Calculated properties

ωB97X-D3(BJ) run on gaseous W(NtBu)2(NMe2)2⁺, doublet, cation of: bis(tert-butylimido)bis(dimethylamido)tungsten (BTBMW) finished: Hirshfeld charge on the W atom = 0.66 e, least positive Hirshfeld charge on one tert-butylimido ligand = -0.08 e, most positive Hirshfeld charge on one tert-butylimido ligand = -0.04 e, least positive Hirshfeld charge on one dimethylamido ligand = 0.08 e, most positive Hirshfeld charge on one dimethylamido ligand = 0.38 e, Hirshfeld spin population on the W atom = -0.13
ωB97X-D3(BJ) run on gaseous WOCl⁻, triplet, anion of: chlorooxotungsten (remark: a ground state's spin is unsure) finished: Hirshfeld charge on the W atom = -0.16 e, Hirshfeld charge on the O atom = -0.46 e, Hirshfeld charge on the Cl atom = -0.38 e, Hirshfeld spin population on the W atom = 2.04, Hirshfeld spin population on the O atom = -0.06, Hirshfeld spin population on the Cl atom = 0.02
ωB97X-D3(BJ) run on gaseous WF5(NHtBu), name: (tert-butylamido)pentafluorotungsten finished: Hirshfeld charge on the W atom = 0.90 e, least positive Hirshfeld charge on one F atom = -0.22 e, most positive Hirshfeld charge on one F atom = -0.15 e, Hirshfeld charge on the tert-butylamido ligand = 0.06 e
ωB97X-D3(BJ) run on gaseous WO2I⁻, singlet, anion of: iododioxotungsten finished: Hirshfeld charge on the W atom = 0.20 e, Hirshfeld charge on each O atom = -0.45 e, Hirshfeld charge on the I atom = -0.30 e
ωB97X-D3(BJ) run on gaseous W(CO)4(NCMe), name: (acetonitrile)tetracarbonyltungsten finished: Hirshfeld charge on the W atom = 0.15 e, least positive Hirshfeld charge on one carbonyl ligand = -0.15 e, most positive Hirshfeld charge on one carbonyl ligand = -0.05 e, Hirshfeld charge on the acetonitrile ligand = 0.24 e
ωB97X-D3(BJ) run on gaseous WClBr3⁻, quartet, anion of: tribromochlorotungsten finished: Hirshfeld charge on the W atom = 0.20 e, Hirshfeld charge on the Cl atom = -0.30 e, Hirshfeld charge on each Br atom = -0.31 e, Hirshfeld spin population on the W atom = 2.44, Hirshfeld spin population on the Cl atom = 0.14, Hirshfeld spin population on each Br atom = 0.14
ωB97X-D3(BJ) run on gaseous WClBr4⁻, triplet, anion of: tetrabromochlorotungsten finished: Hirshfeld charge on the W atom = 0.28 e, Hirshfeld charge on the Cl atom = -0.20 e, least positive Hirshfeld charge on one Br atom = -0.35 e, most positive Hirshfeld charge on one Br atom = -0.19 e, Hirshfeld spin population on the W atom = 1.58, Hirshfeld spin population on the Cl atom = 0.06
ωB97X-D3(BJ) run on gaseous WOCl4(NHMe2)⁺, doublet, in loosely held pieces, cation of: tetrachloro(dimethylamine)oxotungsten finished: Hirshfeld charge on the W atom = 0.70 e, Hirshfeld charge on the O atom = -0.20 e, least positive Hirshfeld charge on one Cl atom = -0.15 e, most positive Hirshfeld charge on one Cl atom = -0.02 e, Hirshfeld spin population on the W atom = 0.00, Hirshfeld spin population on the O atom = 0.00
ωB97X-D3(BJ) run on gaseous WI5⁻, triplet, anion of: tungsten pentaiodide finished: Hirshfeld charge on the W atom = 0.15 e, least positive Hirshfeld charge on one I atom = -0.33 e, most positive Hirshfeld charge on one I atom = -0.17 e, Hirshfeld spin population on the W atom = 1.60, lowest Hirshfeld spin population on one I atom = 0.04, highest Hirshfeld spin population on one I atom = 0.13
ωB97X-D3(BJ) run on gaseous WBr5⁻, triplet, anion of: tungsten pentabromide finished: Hirshfeld charge on the W atom = 0.26 e, least positive Hirshfeld charge on one Br atom = -0.35 e, most positive Hirshfeld charge on one Br atom = -0.19 e, Hirshfeld spin population on the W atom = 1.59, lowest Hirshfeld spin population on one Br atom = 0.05, highest Hirshfeld spin population on one Br atom = 0.12
ωB97X-D3(BJ) run on gaseous W(C6H6)(CO)2⁻, doublet, anion of: (benzene)dicarbonyltungsten finished: Hirshfeld charge on the W atom = 0.07 e, Hirshfeld charge on the benzene ligand = -0.47 e, Hirshfeld charge on each carbonyl ligand = -0.30 e, Hirshfeld spin population on the W atom = 0.43, Hirshfeld spin population on the benzene ligand = -0.10, Hirshfeld spin population on each carbonyl ligand = 0.33
ωB97X-D3(BJ) run on gaseous WH2Cl4, name: tetrachlorodihydridotungsten finished: Hirshfeld charge on the W atom = 0.48 e, Hirshfeld charge on each H atom = -0.03 e, least positive Hirshfeld charge on one Cl atom = -0.14 e, most positive Hirshfeld charge on one Cl atom = -0.07 e